Relaxed structures from a DFT study of Sb on Si's site near the interface of SiO2 on Si3N4

They can include metastable forms and reference structures, such as a clean host or a free molecule. Learned potentials proposed many of the starting structures, and made any amorphous part.

A periodic cell (H22N162O150SbSi193, charge -1), relaxed in HSE06:
528
Lattice="11.3 11.3 0 -11.3 11.3 0 0.0291 0.0511 25.4063" pbc="T T T"
Si 1.033 8.035 0.007
O 8.473 8.92 0.096
O -5.008 10.153 0.125
Si -4.439 8.635 0.23
O 6.347 10.214 0.187
O -2.272 5.911 0.336
N 1.799 6.595 0.308
Si 6.923 8.696 0.305
Si -8.08 9.73 0.298
Si 3.217 9.801 0.327
O -0.836 10.629 0.344
N -0.603 7.932 0.445
O 10.555 10.609 0.37
O -2.278 17.212 0.374
N 1.811 17.767 0.36
N -0.556 19.172 0.457
Si -1.711 2.183 0.716
Si -1.666 13.567 0.711
O 5.021 6.056 0.821
N -7.09 8.373 0.802
N 4.23 8.486 0.847
O 5.019 17.221 0.786
N 1.67 9.363 0.897
N 1.695 20.554 0.888
Si 1.107 1.92 0.985
O -0.275 2.826 1.02
O -0.215 14.265 0.957
Si 3.439 3.886 1.061
N -7.524 11.145 1.071
N 3.783 11.21 1.121
Si 1.151 13.338 1.078
Si 6.146 16.095 1.086
Si -5.221 16.169 1.06
O 2.54 2.553 1.34
N -3.012 3.066 1.323
Si -5.793 10.934 1.265
Si 5.509 10.946 1.321
N -2.999 14.421 1.277
Si 3.487 15.14 1.348
Si -1.275 6.636 1.39
Si -1.283 17.927 1.423
N -5.051 12.376 1.573
N -6.263 14.863 1.631
N 6.261 12.37 1.674
O 2.552 13.859 1.696
N -4.66 7.979 1.824
N 5.095 14.834 1.751
Si 1.542 6.148 1.88
N 6.649 8.041 1.885
Si -0.696 11.15 1.906
Si 10.636 11.129 1.937
N 9.234 12.118 1.88
N -2.052 12.203 1.864
N -0.085 5.525 1.972
N -0.087 16.821 2.014
Si 1.533 17.439 1.982
Si -3.553 12.934 2.062
Si 7.771 12.888 2.145
N 2.709 4.942 2.214
N 0.665 12.206 2.236
N 0.715 0.859 2.263
N -4.163 5.29 2.421
Si -6.252 8.439 2.368
Si 5.046 8.482 2.402
N 2.723 16.272 2.357
N -4.209 16.617 2.415
Si 1.308 9.223 2.583
Si -5.831 13.524 2.636
Si 1.318 20.495 2.582
Si -3.247 3.899 2.812
N -6.088 10.083 2.787
Si 5.52 13.489 2.763
Si -3.29 15.227 2.776
Si -3.889 6.931 2.941
N -2.138 7.114 2.89
H -1.024 9.068 2.947
N -0.321 9.794 2.872
N 5.207 10.115 2.851
Si -7.549 11.038 2.86
Si 3.754 11.062 2.907
N -2.147 18.407 2.911
N -0.303 21.057 2.885
N 1.482 7.561 3.046
Si -3.909 18.247 2.958
H -1.012 20.336 2.954
N 1.489 18.846 3.09
Si -0.286 4.615 3.413
N -4.278 13.896 3.373
H 3.624 6.944 3.462
N -8.899 10.183 3.517
N 2.382 10.213 3.528
N 7.078 13.876 3.46
Si -0.328 15.925 3.457
H 3.598 18.259 3.474
N -7.028 12.606 3.566
N 0.923 3.426 3.69
N -1.78 3.852 3.733
Si 2.435 4.248 3.742
N -6.883 7.507 3.683
N 4.408 7.531 3.699
N 4.297 12.606 3.663
N -1.827 15.163 3.719
Si 0.731 1.705 3.822
Si 0.703 13.009 3.844
N 0.871 14.739 3.757
Si 2.376 15.55 3.865
H -1.549 1.894 4.102
H -1.591 13.139 4.07
N -0.814 1.31 4.466
Si -1.624 6.709 4.518
N -0.838 12.601 4.468
Si -1.649 18.014 4.542
N 2.451 5.67 4.649
N -0.118 5.987 4.622
N -4.467 7.376 4.572
N 6.829 7.381 4.594
Si 1.363 6.912 4.671
N 2.415 16.979 4.745
N -0.141 17.3 4.653
Si 1.339 18.223 4.732
N 3.458 3.534 4.934
N -9.329 12.448 4.914
N 1.948 12.456 4.928
N 3.418 14.836 5.02
N -2.847 5.552 5.104
Si -6.05 7.209 5.15
Si -9.399 10.725 5.095
Si 1.889 10.728 5.108
Si -7.766 13.174 5.069
Si 3.513 13.175 5.127
N -2.862 16.852 5.13
Si 5.244 7.216 5.155
H -3.917 13.773 5.186
H 7.431 13.783 5.203
Si -2.243 4.022 5.448
Si -2.279 15.308 5.436
N 0.323 10.417 5.681
N 0.333 21.719 5.674
N -2.023 7.774 5.834
Si -1.017 11.611 5.784
Si 10.291 11.616 5.778
Si 3.307 4.985 5.902
Si -3.502 6.845 5.907
N -3.255 14.003 5.939
Si -3.517 18.145 5.93
N -2.037 19.074 5.857
N 4.862 5.673 6.011
N 8.08 14.021 5.965
Si 3.31 16.3 5.97
N 4.873 16.969 6.016
N 1.876 7.677 6.178
N -8.227 10.142 6.24
N 1.858 19.002 6.221
N 3.062 10.143 6.252
N -2.378 10.679 6.272
N 8.925 10.684 6.27
H -0.442 16.259 6.332
H -0.414 4.984 6.355
H -5.746 10.669 6.416
H 5.547 10.673 6.429
N -1.105 4.305 6.65
N -6.232 8.272 6.551
N 5.064 8.28 6.554
N -1.117 15.562 6.626
N -7.112 12.839 6.657
N 4.171 12.834 6.7
Si -7.94 8.525 6.796
Si 3.353 8.517 6.781
Si -2.001 9.079 6.881
Si -2.008 20.386 6.89
Si -7.019 11.137 6.957
Si 4.273 11.13 6.977
N -0.571 0.846 7.325
N 2.277 5.154 7.324
N -0.574 12.149 7.327
N -4.288 6.552 7.384
Si 0.351 10.639 7.384
N 2.288 16.476 7.383
Si -5.518 16.574 7.42
Si 5.802 16.572 7.422
N -4.306 17.854 7.403
Si 0.355 21.937 7.377
Si -3.834 13.787 7.535
Si 7.477 13.793 7.547
N -5.236 14.846 7.642
N 6.068 14.843 7.65
Si 1.834 6.778 7.706
N -3.601 9.156 7.73
N 7.69 9.165 7.733
Si -3.319 10.889 7.741
Si 7.98 10.897 7.74
Si 1.837 18.098 7.746
Si -4.967 8.13 7.839
Si 6.321 8.138 7.843
N -0.541 9.28 7.947
N -4.502 12.166 7.91
N 6.799 12.173 7.917
N -0.542 20.584 7.95
N -9.666 11.506 8.137
N 1.629 11.507 8.147
Si -6.62 13.845 8.066
Si 4.682 13.849 8.091
Si -1.038 3.794 8.238
Si -1.043 15.087 8.225
N 0.593 3.152 8.272
N 3.161 7.68 8.309
N 0.593 14.456 8.271
N 3.175 18.995 8.328
Si 0.538 1.491 8.408
Si 0.533 12.793 8.413
N -2.365 2.716 8.507
N -2.375 14.013 8.493
Si 1.967 4.064 8.601
Si 1.962 15.365 8.632
N -7.084 10.848 8.687
N 4.214 10.845 8.705
N 4.894 5.538 8.841
N 4.917 16.844 8.842
N 0.59 6.943 8.916
N -8.031 14.382 8.863
N 3.273 14.394 8.888
N 0.592 18.255 8.946
N -2.425 11.159 9.183
N 8.878 11.157 9.181
Si -5.636 11.671 9.224
Si 5.665 11.672 9.232
Si 0.248 8.593 9.286
Si 0.241 19.907 9.297
Si 4.293 7.014 9.426
Si -8.703 10.968 9.422
Si 2.594 10.967 9.432
Si 4.309 18.314 9.434
N -5.67 8.143 9.457
N 5.612 8.146 9.455
N -1.073 4.861 9.581
Si -1.893 12.757 9.569
Si 9.416 12.752 9.571
N -1.073 16.157 9.568
H -6.025 16.285 9.598
H 5.288 16.284 9.599
N -6.203 13.16 9.694
N 5.097 13.158 9.711
N 1.696 9.541 9.859
N 1.694 20.849 9.86
N -0.206 1.259 9.966
N -0.214 12.568 9.969
N 1.724 4.838 10.136
H -1.941 16.173 10.081
H -1.902 4.8 10.151
Si 0.257 5.741 10.183
N 1.707 16.128 10.165
Si 0.248 17.039 10.195
N 6.469 10.647 10.292
N -4.834 10.651 10.292
Si -7.734 13.595 10.397
Si 3.565 13.594 10.416
Si -3.249 11.181 10.671
Si 8.054 11.176 10.668
N -8.887 12.291 10.659
N 2.407 12.292 10.668
Si -5.42 9.136 10.834
Si 5.87 9.135 10.832
N -0.39 8.67 10.878
N -0.39 19.982 10.892
N 3.868 6.491 11.024
H -2.499 7.031 11.036
N -2.858 12.877 10.969
N 8.449 12.871 10.97
N 3.872 17.785 11.027
H -2.494 18.341 11.031
Si 2.932 5.02 11.332
Si 2.93 16.319 11.345
Si 0.659 0.852 11.362
Si 0.649 12.157 11.366
Si 1.174 9.205 11.453
Si 1.182 20.508 11.457
N -7.635 14.77 11.698
N 3.666 14.772 11.713
N -0.124 6.246 11.825
Si -1.322 7.53 11.758
N -0.128 17.551 11.835
Si -1.322 18.836 11.765
O -4.238 8.745 11.913
O 7.052 8.739 11.911
N -6.814 9.159 11.906
N 4.477 9.163 11.905
N -2.59 10.761 12.226
N 8.706 10.753 12.226
Si -7.526 7.628 12.31
Si 3.768 7.631 12.307
N -10.338 10.671 12.268
N 0.944 10.67 12.264
N 2.042 8.011 12.391
N 2.048 19.311 12.391
Si -2.217 12.473 12.481
Si 9.086 12.465 12.481
N -0.506 1.579 12.587
N -0.513 12.891 12.592
O 2.236 5.411 12.762
O 2.239 16.719 12.775
Si 1.158 6.611 12.921
O -5.71 16.026 12.943
O 5.604 16.029 12.945
Si 1.159 17.916 12.926
Si -3.849 9.934 12.996
Si 7.44 9.931 12.99
N -5.201 11.054 13.025
N 6.09 11.054 13.023
Si -6.789 14.821 13.249
N -1.686 8.16 13.311
Si -6.672 10.229 13.304
Si 4.616 10.23 13.303
Si 4.52 14.829 13.257
N -1.695 19.452 13.32
H -1.112 8.97 13.513
O -8.016 11.113 13.502
O 3.266 11.107 13.505
H -1.127 20.266 13.527
O 8.032 12.941 13.648
O -5.901 13.529 13.583
O 5.398 13.531 13.59
N 4.653 7.046 13.748
O -3.264 12.944 13.656
N -6.637 7.046 13.75
Si -9.575 10.739 13.784
Si 1.704 10.739 13.783
Si -5.283 5.957 13.915
O -3.839 6.751 13.887
Si -4.791 12.441 13.944
Si 6.507 12.439 13.941
Si -5.301 17.251 13.919
O -3.854 18.038 13.892
Si 0.113 1.859 14.13
Si 0.113 13.179 14.133
O 1.142 3.09 14.236
O 1.161 14.396 14.212
O 0.839 6.879 14.5
Si -2.881 7.938 14.518
O 0.845 18.189 14.506
Si -2.898 19.228 14.517
O 3.575 3.708 14.606
N -3.723 9.439 14.649
N 7.568 9.433 14.639
O -10.335 11.869 14.61
O 0.944 11.873 14.607
O 3.586 15.027 14.615
O 1.503 9.424 14.666
O 1.535 20.725 14.672
N -6.441 9.538 14.888
N 4.851 9.538 14.886
O -1.079 2.062 15.175
Si -6.773 7.912 15.24
Si 4.516 7.913 15.237
O -1.057 13.427 15.197
O -5.083 5.162 15.324
O -5.12 16.453 15.329
Si 2.228 3.283 15.438
Si 1.527 8.02 15.447
Si 2.231 14.597 15.427
O -4.901 11.829 15.457
O 6.397 11.825 15.454
Si 1.541 19.323 15.454
Si -5.013 10.192 15.629
Si 6.285 10.187 15.617
O 3.045 7.63 15.816
O 3.059 18.925 15.826
O -2.176 7.753 15.957
O -2.207 19.044 15.962
O -5.658 7.394 16.326
O 5.618 7.387 16.331
O -8.888 13.178 16.278
O 2.402 13.183 16.255
O 1.534 4.368 16.473
O 1.53 15.682 16.461
Si -4.953 5.968 16.715
Si -4.992 17.255 16.724
Si -1.081 1.956 16.778
Si -1.064 13.276 16.799
O -0.813 17.089 16.841
O -0.769 5.821 16.873
O 0.827 8.244 16.875
O 0.827 19.545 16.875
O -5.172 9.978 17.241
O 6.145 9.961 17.226
O 8.736 12.815 17.161
O -2.56 12.865 17.172
Si -2.022 18.08 17.244
O 0.081 0.969 17.287
O -3.465 6.109 17.342
Si -1.988 6.804 17.252
O 0.077 12.248 17.273
O -3.498 17.389 17.342
O -0.77 3.372 17.436
Si 0.203 4.645 17.404
Si -9.615 12.198 17.405
Si 1.684 12.192 17.378
Si 0.206 15.967 17.403
O -9.343 10.575 17.507
O 1.974 10.573 17.48
O -0.708 14.657 17.514
O 5.487 16.417 17.741
O -5.856 16.411 17.756
Si 1.241 9.242 18.1
Si 1.212 20.543 18.108
O 4.68 14.089 18.384
Si 7.967 13.064 18.549
O -6.654 14.101 18.506
Si -5.474 10.774 18.631
Si 5.822 10.757 18.608
Si -3.347 13.103 18.552
O 7.277 14.531 18.592
O -4.055 14.557 18.597
O -1.637 7.53 18.671
O -0.178 9.69 18.744
O -4.473 12.004 18.698
O 6.82 11.988 18.703
O 2.259 12.867 18.735
Si 5.807 15.2 18.738
O -1.659 18.802 18.661
O -6.927 11.464 18.818
O 4.371 11.458 18.755
O -9.055 12.86 18.773
Si -5.522 15.223 18.787
O -0.213 20.972 18.75
O 0.575 4.959 18.924
O 0.578 16.382 18.903
Si 3.824 12.937 19.136
O 2.133 8.382 19.172
Si -7.504 12.927 19.228
O 2.096 19.686 19.189
Si -1.302 8.859 19.565
Si -1.343 20.132 19.558
O -2.277 12.824 19.717
O 9.045 12.76 19.7
O -2.721 9.59 19.78
O 8.54 9.569 19.764
O -5.246 9.831 19.933
O 6.015 9.809 19.91
O 5.74 15.92 20.173
O -5.551 15.959 20.211
O 3.832 17.857 20.22
O 3.809 6.538 20.338
Si 0.726 4.942 20.528
Si 2.482 7.475 20.501
Si 0.73 16.263 20.505
Si 2.5 18.763 20.481
O 3.914 13.4 20.678
O 1.839 15.108 20.727
O 1.858 3.833 20.829
Si 7.344 9.822 20.846
O -7.46 13.332 20.788
O 1.247 6.458 20.851
Si -3.914 9.835 20.863
O 1.306 17.734 20.919
O -0.679 8.78 21.071
Si 4.84 16.905 21.085
O -0.738 20.031 21.072
Si 4.847 5.591 21.178
Si -2.343 12.304 21.247
Si 8.92 12.27 21.241
O -0.644 4.517 21.336
O -0.65 15.841 21.296
O -3.634 11.321 21.501
O 7.61 11.314 21.47
Si 3.127 14.534 21.515
Si 3.093 3.188 21.647
O 10.173 11.329 21.627
O -1.059 11.394 21.58
O 2.797 8.503 21.715
O 2.859 19.755 21.719
O 4.051 4.449 22.033
O -5.504 6.526 21.974
O 5.831 6.503 22.047
O -4.014 8.687 22.001
O 7.258 8.699 21.998
O -2.348 13.715 22.045
O 8.863 13.704 21.998
O 3.996 15.829 21.961
Si -0.45 10.008 22.144
Si -0.499 21.242 22.16
O 1.12 10.347 22.366
O 1.085 21.544 22.36
Si -1.28 3.468 22.453
Si -1.269 14.857 22.476
O -0.089 2.452 22.827
O 2.649 13.756 22.82
Si -4.474 7.38 22.873
Si 6.83 7.418 22.928
O -8.743 13.736 22.947
Si 2.179 9.28 22.985
O -0.022 13.992 23.011
Si 2.166 20.503 22.965
O -3.208 6.439 23.263
O -3.167 17.81 23.286
O -1.193 9.545 23.497
O -1.173 20.761 23.542
O -1.965 4.265 23.695
Si 1.401 14.24 23.693
O -1.98 15.634 23.704
Si 1.191 2.574 23.803
O 1.203 8.287 23.815
O 1.462 15.916 23.76
O 1.273 19.437 23.802
O 3.809 6.952 23.93
Sb 2.267 5.571 24.005
O 3.681 17.836 24.014
O -8.094 9.823 24.052
O 3.197 9.928 24.08
Si -2.945 5.326 24.431
N -5.181 7.778 24.382
Si -2.968 16.686 24.448
N 6.229 7.849 24.463
O 1.056 3.96 24.562
Si 2.549 16.798 24.597
H 9.465 13.058 24.749
H -1.744 13.117 24.751
O 1.2 1.357 24.892
O 1.498 13.195 24.925
O 3.555 4.397 24.951
O -4.357 4.742 25.028
O -4.386 16.113 25.019
Si -6.584 7.161 25.133
Si -1.361 9.313 25.085
Si -1.299 20.599 25.142
Si 4.743 7.293 25.151
O 3.361 15.534 25.203
O -2.878 8.906 25.311
Si 1.09 19.283 25.396
